Q: What does r²SCAN give for a Ga atom (bonded to 5 O; 3.71 Å from the defect) at interstitial H (charge -1; as H on metal; nearest metals Ga at 1.7 Å, In at 1.8 Å, Ga at 2.3 Å, In at 2.8 Å and Ga at 3.6 Å) in non-crystalline In-Ga oxide of metal composition In:Ga = 1:5 (remark: such values missed their lab check; a learned potential made the glass; usually not the lowest form at this charge)?
A: The ⁷¹Ga C_Q is 19.7 MHz and the asymmetry parameter η of the electric field gradient tensor is 0.84.